Calculations on C14H34N4O4 (space group P-1) with r²SCAN+rVV10 yield a mean Bader charge (C) of 0.38 e, a mean Bader charge (H) of 0.15 e, a mean Bader charge (O) of -1.24 e and a mean Bader charge (N) of -1.34 e. With DFT-r2SCAN, we obtain for AlNiPt₂ (space group I4/mmm) a mean Bader charge (Pt) of -1.21 e, a mean Bader charge (Ni) of 0.26 e and a mean Bader charge (Al) of 2.17 e. With DFT-r2SCAN, we obtain for Al₄Sr₃ (space group Cmcm) a mean Bader charge (Sr) of 1.25 e and a mean Bader charge (Al) of -0.94 e. With r²SCAN+U, we obtain for KGdNiO3 (space group Cmcm) a mean Bader charge (K) of 0.85 e, a mean Bader charge (Gd) of 2.08 e, a mean Bader charge (Ni) of 1.11 e and a mean Bader charge (O) of -1.35 e. Calculations on CaMg30TiO32 (space group P4/mmm) with r²SCAN+U yield a mean Bader charge (Ca) of 1.47 e, a mean Bader charge (Mg) of 1.74 e, a mean Bader charge (Ti) of 1.52 e and a mean Bader charge (O) of -1.73 e. With r²SCAN+rVV10, we obtain for Na₃IBr₆ (space group P2₁/c) a mean Bader charge (Na) of 0.89 e, a mean Bader charge (I) of 0.80 e and a mean Bader charge (Br) of -0.58 e. With DFT-r2SCAN, we obtain for Ni3InTe2 (space group I4/mmm) a mean Bader charge (Ni) of -0.04 e, a mean Bader charge (In) of 0.49 e and a mean Bader charge (Te) of -0.19 e. Calculations on RuRb₂O₂F₄ (space group C2/m) with DFT-r2SCAN yield a mean Bader charge (Rb) of 0.92 e, a mean Bader charge (Ru) of 2.39 e, a mean Bader charge (O) of -0.72 e and a mean Bader charge (F) of -0.69 e. With DFT-r2SCAN, we obtain for Zn₂AgMg (space group I-4m2) a mean Bader charge (Mg) of 1.58 e, a mean Bader charge (Ag) of -0.91 e and a mean Bader charge (Zn) of -0.34 e. Calculations on AuRh₂Mg₃Y₃ (space group P-62m) with DFT-r2SCAN yield a mean Bader charge (Y) of 1.58 e, a mean Bader charge (Mg) of 1.39 e, a mean Bader charge (Rh) of -2.87 e and a mean Bader charge (Au) of -3.19 e. With DFT-r2SCAN, we obtain for Zr2CuGa2 (space group P4/mbm) a mean Bader charge (Zr) of 1.34 e, a mean Bader charge (Cu) of -0.68 e and a mean Bader charge (Ga) of -0.99 e. With DFT-r2SCAN, we obtain for CuPd₆W (space group P4/mmm) a mean Bader charge (W) of 1.21 e, a mean Bader charge (Pd) of -0.24 e and a mean Bader charge (Cu) of 0.23 e. With DFT-r2SCAN, we obtain for SnBaGe (space group P3m1) a mean Bader charge (Ba) of 1.23 e, a mean Bader charge (Sn) of -0.37 e and a mean Bader charge (Ge) of -0.85 e. With DFT-r2SCAN, we obtain for Pt₅SrGe₃ (space group Cmcm) a mean Bader charge (Sr) of 1.50 e, a mean Bader charge (Pt) of -0.63 e and a mean Bader charge (Ge) of 0.55 e. With DFT-r2SCAN, we obtain for Pd₂AsSe (space group P2₁/c) a mean Bader charge (Pd) of 0.06 e, a mean Bader charge (As) of 0.15 e and a mean Bader charge (Se) of -0.28 e. Calculations on Al₂Ga₄La (space group Immm) with DFT-r2SCAN yield a mean Bader charge (La) of 1.34 e, a mean Bader charge (Ga) of -0.91 e and a mean Bader charge (Al) of 1.16 e. Calculations on ZnAgSrBa (space group F-43m) with DFT-r2SCAN yield a mean Bader charge (Ba) of 1.06 e, a mean Bader charge (Sr) of 1.26 e, a mean Bader charge (Ag) of -1.26 e and a mean Bader charge (Zn) of -1.06 e. With DFT-r2SCAN, we obtain for Cs4Pb3F10 (space group I4/mmm) a mean Bader charge (Cs) of 0.91 e, a mean Bader charge (Pb) of 1.57 e and a mean Bader charge (F) of -0.84 e. Calculations on C3H7NNiO7 (space group P212121) with r²SCAN+U+rVV10 yield a mean Bader charge (N) of -0.62 e, a mean Bader charge (H) of 0.36 e, a mean Bader charge (Ni) of 1.41 e, a mean Bader charge (C) of 1.69 e and a mean Bader charge (O) of -1.19 e. With DFT-r2SCAN, we obtain for Sn₂Ni₂ZrSc (space group R3m) a mean Bader charge (Sc) of 1.56 e, a mean Bader charge (Zr) of 1.57 e, a mean Bader charge (Ni) of -1.10 e and a mean Bader charge (Sn) of -0.47 e. Calculations on AlNi₄La (space group Cmmm) with DFT-r2SCAN yield a mean Bader charge (La) of 1.40 e, a mean Bader charge (Ni) of -0.75 e and a mean Bader charge (Al) of 1.59 e. Calculations on Al₃RhSc₂ (space group R-3m) with DFT-r2SCAN yield a mean Bader charge (Sc) of 1.47 e, a mean Bader charge (Rh) of -3.24 e and a mean Bader charge (Al) of 0.10 e. With r²SCAN+U, we obtain for Fe₄OF₇ (space group P2₁) a mean Bader charge (Fe) of 1.70 e, a mean Bader charge (O) of -1.21 e and a mean Bader charge (F) of -0.80 e. Calculations on ZnPd₂Am₂ (space group Immm) with DFT-r2SCAN yield a mean Bader charge (Am) of 1.04 e, a mean Bader charge (Pd) of -1.00 e and a mean Bader charge (Zn) of -0.09 e.